Computed values

Co1 Ge1 Mg1 (space group P4/nmm, No. 129), (100) slab, 5.8 Å thick layer; PBEsol; density of states N(E) averaged over approximately EF ± 0.2 eV 0.907 states/eV per atom